{"compound": "Cu5Pd7", "system": "thin film exposing the (100) face, thickness ≈ 7 Å, indexed as {10-10} in the underlying hexagonal cell, Ni substituted for the outermost Cu", "method": "r2SCAN", "magnetization M [Bohr magnetons per atom]": 0.19}
{"compound": "ordered W0.25Mo0.75S2", "space_group": "#187", "system": "neutral Mo-site vacancy (site 2 of 2), 48-atom supercell", "method": "rev-vdW-DF2", "remark": "doubtful: the moment doesn't fit the electron count, so bands are partly filled on this k-mesh", "total spin moment ms of the cell [μB]": 1.822, "max. atomic spin moment ms [μB]": 0.239}
{"compound": "IrY6O12", "space_group": "#148", "system": "Dy incorporated on the Y sublattice, sublattice concentration 1/12", "method": "PBEsol", "a [Å]": 9.700, "unit cell dimension c [Å]": 9.244, "average bond length at the dopant site (7 nearest neighbors) [Å]": 2.294, "relative change in mean atomic volume [%]": -0.402}
{"compound": "Ta4SiSe8", "space_group": "F-43m", "method": "r2SCAN+SOC", "density of states within about 0.4 eV of the Fermi energy [states/eV per atom]": 0.507}
{"compound": "BiSb5Se9", "space_group": "#8", "method": "PET-OMat-S+D3(BJ) (machine-learned potential)", "B0 [GPa]": 39}
{"compound": "beta′-MoO3", "space_group": "P21/c", "system": "La substituting for Mo (site 2 of 2), 1 in 8", "method": "PBEsol", "total spin moment ms of the cell [μB]": 3, "max. atomic spin moment ms [μB]": 0.745}
{"compound": "HfRhNiZn", "space_group": "I-4m2", "method": "PBEsol", "calculated VBM–CBM gap [eV]": 0.00}
{"compound": "Mg2Hg2CdS4Se", "space_group": "#44", "method": "PBEsol", "calculated VBM–CBM gap [eV]": 0.00}
{"compound": "Al5CuTi6", "space_group": "#65", "system": "neutral Ti-site vacancy (next to 6 Al, 2 Cu and 4 Ti), 36-atom supercell", "method": "TM", "density of states within about 0.4 eV of the Fermi energy [states/eV per atom]": 0.925}
{"compound": "SnGe7Se3Te5", "space_group": "#6", "system": "neutral Ge-site vacancy (site 1 of 7), supercell size: 32 atoms, reference: pure elements", "method": "PBEsol", "formation energy E_f [eV]": 0.24}
{"compound": "SnSi15", "space_group": "Cm", "system": "neutral Sn-on-Si antisite (site 4 of 15), 48-atom cell, Sn-rich", "method": "r2SCAN", "formation energy E_f [eV]": 0.57}
{"compound": "CdZn6Se7", "space_group": "R3m", "system": "neutral O interstitial, 42-atom cell, from the pure elements", "method": "LDA", "remark": "doubtful: it includes the strain energy of another functional's geometry", "formation energy E_f [eV]": -0.25}
{"compound": "V7WMo4Pd4", "space_group": "I4mm", "method": "r2SCAN+SOC", "remark": "doubtful: the average over energy may be far from the value at the Fermi level itself, and can even change the other way", "density of states within about 0.4 eV of the Fermi energy [states/eV per atom]": 0.702}
{"compound": "Al3Pd2RhHf3", "system": "thin film exposing the (10-10) face, approximately 12 Å thick, indexed in the ordered unit cell, with Pt on the outermost Pd sites", "method": "LDA", "workfunction [eV]": 4.32}
{"compound": "BaIrSnGe", "space_group": "P4/nmm", "system": "(100) surface, 10.5 Å film", "method": "r2SCAN", "calculated VBM–CBM gap [eV]": 0.00}
{"compound": "Ti2Co2Al", "space_group": "P4/mbm", "system": "(100) surface, 10.1 Å film", "method": "LDA", "density of states within about 0.2 eV of the Fermi energy [states/eV per atom]": 0.747}
{"compound": "In3NiPt2La3", "space_group": "#189", "method": "PET-OMat-S (machine-learned potential)", "Voigt–Reuss–Hill shear modulus [GPa]": 31.38, "VRH Young's modulus [GPa]": 83.08, "elastic stiffness constant C11 [GPa]": 115.0, "elastic stiffness constant C12 [GPa]": 48.03, "elastic stiffness constant C13 [GPa]": 68.62, "elastic stiffness constant C33 [GPa]": 109.2}
{"compound": "ordered Mo0.75W0.25Pt2", "space_group": "#71", "method": "EAM (force field)", "Voigt–Reuss–Hill shear modulus [GPa]": 46.91, "VRH Young's modulus [GPa]": 130.8, "Γ-point frequency of the computational cell's topmost phonon branch [cm^-1]": 226.1, "excess enthalpy over a mechanical mixture of P6/mmm MoPt2 and P6/mmm WPt2 [meV atom⁻¹]": -1.856, "Hill-averaged Poisson ratio": 0.394, "polycrystalline longitudinal elastic wave velocity vl [km/s]": 3.928}
{"compound": "Sr2Rh4Sn3Sb", "space_group": "C222", "system": "Pb substituting for Sn (5-fold site), 1 in 9", "method": "HSE06", "density of states within about 0.4 eV of the Fermi energy [states/eV per atom]": 0.414}
{"compound": "KTiS2", "space_group": "R3m", "system": "neutral K vacancy, 28-atom cell", "method": "r2SCAN+D3(BJ)", "density of states within about 0.4 eV of the Fermi energy [states/eV per atom]": 0.633}
{"compound": "InTi3O", "space_group": "#63", "method": "MACE-MPA-0 (machine-learned potential)", "Voigt–Reuss–Hill shear modulus [GPa]": 56.93, "VRH Young's modulus [GPa]": 148.7, "Γ-point frequency of the computational cell's topmost phonon branch [cm^-1]": 448.8, "Hill-averaged Poisson ratio": 0.306, "polycrystalline longitudinal elastic wave velocity vl [km/s]": 5.755, "transverse wave speed cT in a polycrystalline solid [km/s]": 3.043}
{"compound": "wolframite-type magnesium tungstate", "space_group": "#13", "system": "Sc incorporated on the W sublattice, sublattice concentration 1/4", "method": "PBEsol+SOC", "remark": "doubtful: the moment doesn't fit the electron count, so bands are partly filled on this k-mesh", "calculated widest gap in the density of states around EF [eV]": 2.708, "calculated energy of the lowest unoccupied state relative to the highest occupied state [eV]": 0.000, "experimental value": "undoped MgWO4 (wolframite, P2/c): band gap 4.06 eV (direct, optical absorption)"}
{"compound": "Mo8Ti (010) surface", "space_group": "#12", "system": "4.4 Å slab", "method": "MACE-MPA-0 (machine-learned potential)", "surface energy σ [J m⁻²]": 2.50}
{"compound": "TiNbFe4", "space_group": "F-43m", "system": "Cu substituting for Fe, 1 in 16", "method": "r2SCAN", "remark": "doubtful", "a [Å]": 6.852, "average bond length at the dopant site (6 nearest neighbors) [Å]": 2.454, "relative change in mean atomic volume [%]": -0.189}